formula & space group & theory & result \\
\hline
rubidium holmium plutonium telluride Rb₂HoPuTe₄ & P2/m & r²SCAN+rVV10 & nearest neighbours (Ho–Te) 3.08 Å; nearest neighbours (Pu–Te) 3.15 Å; nearest neighbours (Rb–Te) 3.59 Å \\
BaAu₂GaAl intermetallic & P4/nmm & r²SCAN & resistivity times mean free path along worst axis 35.3 ×10⁻¹⁶ Ω m² \\
OsCl₂F₂ & Cmmm & r²SCAN+rVV10 & mean spins with what they induce (Os) 2 μB \\
CeYCl5 & P21/m & r²SCAN+U & site moments (Ce) 1.25 μB; site moments (Y) 0.16 μB \\